bond cleavage in adsorbed MoOBr yielding MoO* + Br* on the Mo/Si termination of tetragonal MoSi2(110)
functional: optB88-vdW//rev-vdW-DF2
remark: this method puts whole depositions too far uphill
ΔEr (each adsorbed species calculated separately): 1.20 eV

amorphous In-Ga oxide (In:Ga = 1:2), O atom (neighbours Ga at 1.81 Å (which has 4 O), Ga at 1.89 Å (6 O), In at 2.03 Å (5 O); 2.52 Å from the defect) at an O vacancy (charge 0; the missing O was bonded to 2 In and 2 Ga; nearest metals Ga at 1.8 Å, In at 1.8 Å, Ga at 2.2 Å, In at 2.8 Å and Ga at 3.5 Å)
functional: r²SCAN with a full core hole
remark: such values missed their lab check; a learned potential made the glass; includes a lasting rearrangement of the glass
O K-edge absorption onset shift relative to the same atom without the defect: 0.05 eV
O K-edge XAS centroid shift vs. the same atom in the defect-free structure: -0.07 eV

H12Si108 model of a-Si:H with 10% H, reaction Si-H + NH3 → Si-NH2 + H2 of one molecule with one Si-H bond, at one 1.51 Å bond picked for a low product, with the attacked Si bonded to 1 H and 3 Si, and the leaving H to 1 Si
functional: PBE0-D3(BJ) on r²SCAN+rVV10 geometries
remark: barely checked against measurements; a learned potential made the glass; probably about 0.2 eV too low, to judge by coupled cluster on molecules; the highest of 2 saddles
activation barrier ΔE‡ referenced to the molecule's most stable precursor state at the bond: 0.86 eV

c-boron nitride, boron vacancy, net spin 2 μB at charge +1 and 3 μB at charge 0, in a metastable form at charge +1
functional: DD-r²SCAN
remark: may be a broken-symmetry spin state; such values missed their lab check
Franck–Condon shift dFC in charge state +1, from the geometry of charge state 0: 0.36 eV
Huang–Rhys factor in charge state +1, starting from the geometry of charge state 0: 3.4
effective phonon energy at charge +1, +1/0 configuration coordinate: 86 meV
Franck–Condon shift dFC in charge state 0, from the geometry of charge state +1: 0.37 eV
Huang–Rhys factor in charge state 0, starting from the geometry of charge state +1: 3.5
effective phonon energy at charge 0, +1/0 configuration coordinate: 88 meV

the aqueous cleavage of the Si-O bond of Si(OH)2-O in the ring Si(OH)2O(SiH2O)3 (a cluster model of SiO2) by HO2⁻ (keeping its O-O bond), 3 further explicit waters, etchant at 1 mol/L, associative path
functional: ωB97M-V/SMD//B3LYP-D4
remark: this method missed its lab check
electronic energy change on forming the reactant complex from the isolated reactants: -85.8 kJ/mol
relative electronic energy of TS1 (Si–O bond forming, separated reactants = 0): -50.2 kJ/mol
ΔE_elec of the intermediate (adduct) vs. separated reactants: -80.4 kJ/mol
second-step (Si–O bond scission) transition-state electronic energy relative to the reactants at infinite separation: -35.7 kJ/mol
product complex (PC) electronic energy relative to infinitely separated reactants: -62.5 kJ/mol

non-crystalline In–Ga–Zn oxide with [In]:[Ga]:[Zn] = 3:1:1, In atom (bonded to 5 O at 2.04 to 2.21 Å), defect-free, quenched sample 6
functional: r2SCAN
remark: such values missed their lab check, which had only other elements; a learned potential made the glass
indium-115 quadrupolar coupling C_Q: 152 MHz
η (EFG): 0.56

indium gallium zinc oxide (ZnInGaO4) (R3m, No. 160), gadolinium incorporated on the indium sublattice
functional: DD-RSH-CAM
remark: this charge state isn't settled
nearest-neighbour Gd–O distance, charge state +2: 2.18 Å
Gd dopant offset from the lattice site at q = +2: 0.37 Å

bare Pd(111), ordered monolayer of the amine C8H19N (R-NH2 → RNH2*, R = octyl)
functional: optB88-vdW on rev-vdW-DF2 geometries
remark: this kind of calculation missed its lab check; r2SCAN+rVV10's magnetism here may be an artefact
SAM packing density with the lowest energy per adsorbate (3.81 vs 4.36 vs 5.09): 3.81 molecules/nm²

clean Ru(0001), ordered monolayer of the phosphonic acid C7H9O3P (R-PO(OH)2 → RPO3H* + ½ H2, R = benzyl), 3.17 molecules per nm², 1 per cell
functional: rev-vdW-DF2
remark: this kind of calculation missed its lab check
monolayer thickness (top atom of the uncoated surface to top atom of the molecules, excluding H): 6.8 Å

4H-silicon carbide, vanadium incorporated on the silicon sublattice adjacent to hydrogen in an interstitial position, 4H polytype, charge -1, spin 1/2, on the hexagonal site of Si, about Cs symmetry, nucleus: C with 3 Si at 1.84 to 1.87 Å and 1 V at 2.00 Å, 2.0 Å from the atom with the most spin, mean of 2 alike
functional: HSE06
remark: a mean over unlike nuclei or directions
¹³C hyperfine tensor eigenvalue with the smallest absolute value: -14.7 MHz
principal ¹³C hyperfine coupling constant of intermediate magnitude: -18.0 MHz
largest-magnitude principal value of the ¹³C hyperfine tensor: -19.1 MHz
core-polarization contribution to the ¹³C isotropic hyperfine coupling constant: 3.43 MHz

*SiClF2 → *SiF2 + *Cl on the Si/Ti-terminated Ti5Si3(0001) facet
functional: harmonic transition-state theory on optB88-vdW//rev-vdW-DF2
remark: the same calculation in rev-vdW-DF2 missed its lab check on barriers; the program warned about an electronic state
log10 of the forward rate coefficient in s⁻¹ at 200 °C: 3.6
log10 of the forward rate coefficient in s⁻¹ at 300 °C: 5.2
log10 of the forward rate coefficient in s⁻¹ at 400 °C: 6.3
log10 kb (s⁻¹ per site, unit coverages) at 300 °C: -5.5

cobalt disilicide (CoSi2) (Fm-3m, No. 225), vacancy-mediated migration of nickel, starting from Ni on Si's site and a vacancy of Si, whose lowest pair has Ni moved to Co's site
functional: PBEsol on r²SCAN geometries
remark: not checked against measurements; an upper bound; a lower path may be missing; activation energies built on it missed their lab check
barrier to long-range 3D migration: 1.79 eV
highest transition-state energy among the impurity hops, referenced to the ground-state impurity–vacancy complex: 1.20 eV